a dielectric-dependent hybrid+SOC predicts that the junction between β-(In0.125Ga0.875)2O3 and β-AlIn0.25Ga0.75O3, pseudomorphic on β-(In0.125Ga0.875)2O3(001) has a CBO (β-AlIn0.25Ga0.75O3 − β-(In0.125Ga0.875)2O3) of 0.656 eV, a theoretical bandgap of β-(In0.125Ga0.875)2O3 of 4.74 eV and a theoretical bandgap of β-AlIn0.25Ga0.75O3 of 5.54 eV.
r2SCAN+rVV10 gives Sn(110) [I41/amd] on top of ZrS3(001) [P21/m] a shortest nearest-neighbour distance across the interface of 2.65 Å and an interface dipole potential of -0.372 eV.
r2SCAN gives a-HfO2 with a Ca3Pt overlayer (remark: a learned potential made the glass; this method failed a lab check: effective work function on HfO₂) an eWF of 3.30 eV.
HSE06 with r2SCAN's spin-orbit shift gives 1L-PtSeS/1L-WSTe (remark: unreliable, as it has next to no gap) a theoretical bandgap of WSTe of 1.65 eV and a theoretical bandgap of PtSeS of 2.11 eV.
r2SCAN predicts that a-HfO2 with a PbTi overlayer (remark: a learned potential made the glass; this method failed a lab check: effective work function on HfO₂) has an eWF of 3.73 eV.
r2SCAN+rVV10 gives AlInN2(100) [Pmc21] [wurtzite (11-20)] on top of MoSe2(0001) [P63/mmc] a work of separation (WoS) of 0.463 J/m^2, a shortest nearest-neighbour distance across the interface of 2.99 Å and an interface dipole potential of 0.170 eV.
r2SCAN+rVV10 with HSE06 band edges predicts that a GeTe(100) [Fm-3m]/CaO(100) [Fm-3m] junction has a VBO (GeTe − CaO) of 2.42 eV and a CBO (GeTe − CaO) of -2.61 eV.
r2SCAN predicts that a-HfO2 with a BaSi3 overlayer (remark: a learned potential made the glass) has a work function of the metal surface exposed by separating the interface of 2.32 eV and a W_sep (unrelaxed) of 1.61 J/m^2.
r2SCAN+rVV10 gives Rh(111) [Fm-3m] on top of Ba3P2O8(0001) [R-3m] (remark: this method failed a lab check: work of separation) a work of separation (WoS) of 0.647 J/m^2.
r2SCAN gives Ca2Sn3O8 (C2/m) a net magnetic moment μ of 0.00 Bohr magnetons per atom.
r2SCAN predicts that MAX-phase Zr2InN has a D_calc of 7.40 g/cm^3, an energy relative to competing phases of -18 meV atom⁻¹, a cohesive energy of 5.87 eV atom⁻¹ and a density of states at the Fermi level of 0.40 per eV per atom. As measured, it has a density of 7.53 g/cm³ (hexagonal, X-ray density).
r2SCAN+rVV10 with HSE06 band edges gives TiAlN2(001) [P4/mmm] [rock salt (100)] deposited on ZrO2(110) [Pca21] (remark: this method failed a lab check: a barrier's change between two metals on one substrate) an electron injection barrier of 1.16 eV and a hole injection barrier of 4.34 eV.
r2SCAN+rVV10 with HSE06 band edges predicts that a RhF3(10-14) [R-3c]/LaSb5O12(10-14) [R-3m] junction has a VBO (RhF3 − LaSb5O12) of 0.690 eV and a CBO (RhF3 − LaSb5O12) of -0.812 eV.
a dielectric-dependent hybrid+SOC predicts that the junction between KSbO3 and KNb0.75Sb0.25O3, pseudomorphic on SrTiO3(001) has a VBO (KSbO3 − KNb0.75Sb0.25O3) of -0.104 eV, a theoretical bandgap of KSbO3 of 1.44 eV and a theoretical bandgap of KNb0.75Sb0.25O3 of 3.34 eV.
r2SCAN+rVV10 with HSE06 band edges predicts that Hf(10-10) [P63/mmc] deposited on Bi2MgO6(100) [P42/mnm] (remark: this method failed a lab check: a barrier's change between two metals on one substrate) has an electron injection barrier of -1.35 eV and a hole injection barrier of 2.42 eV.
r2SCAN+rVV10 with HSE06 band edges gives a BP(110) [F-43m]/Ba2PbO4(110) [I4/mmm] junction, fit 2 a VBO (BP − Ba2PbO4) of 1.12 eV and a CBO (BP − Ba2PbO4) of 0.662 eV.